Computed values

When an O atom (bonded to 2 Ga and 1 Zn; 2.87 Å from the defect) at an O vacancy (charge 0; the missing O was bonded to 2 Ga and 1 Zn; nearest metals Ga at 1.3 Å, Zn at 1.8 Å, Ga at 2.4 Å, Ga at 2.9 Å and Zn at 3.5 Å) in amorphous Ga-Zn-O with Ga:Zn = 5:1 is calculated with r2SCAN (remark: such values missed their lab check; a learned potential made the glass), the quadrupole coupling C_Q of ¹⁷O is 5.97 MHz and the field-gradient asymmetry η is 0.36.

When an O atom (neighbours Zn at 1.91 Å (which has 4 O), Zn at 1.93 Å (4 O), Zn at 1.97 Å (4 O), In at 2.27 Å (6 O); 3.56 Å from the defect) at an O vacancy holding one H (charge +1; as H on metal; the missing O was bonded to 1 In and 3 Zn; nearest metals In at 1.8 Å, Zn at 2.1 Å, Zn at 2.2 Å, Zn at 2.2 Å and In at 3.3 Å) in amorphous In-Zn oxide (In:Zn = 1:3) is calculated with HSE06 on r2SCAN geometries (remark: such values missed their lab check; a learned potential made the glass), the quadrupole coupling C_Q of ¹⁷O is 2.34 MHz and the field-gradient asymmetry η is 0.76.

We ran r2SCAN on an O atom (bonded to 1 Ga and 3 Zn at 1.89 to 2.04 Å) in amorphous Ga-Zn-O with Ga:Zn = 1:2 (quenched, defect-free, sample ID 3) (remark: such values missed their lab check; a learned potential made the glass) and found that its quadrupole coupling C_Q of ¹⁷O is -2.56 MHz and its field-gradient asymmetry η is 0.22.

We ran LAK on r2SCAN geometries on an O atom (bonded to 1 In and 2 Ga; 3.27 Å from the defect) at interstitial H (charge -1; as H on metal; nearest metals Ga at 1.7 Å, In at 1.9 Å, Ga at 3.0 Å, Ga at 3.3 Å and In at 3.3 Å) in amorphous In-Ga-O with In:Ga = 1:2 (remark: such values missed their lab check; a learned potential made the glass; usually not the lowest form at this charge) and found that its quadrupole coupling C_Q of ¹⁷O is 4.65 MHz.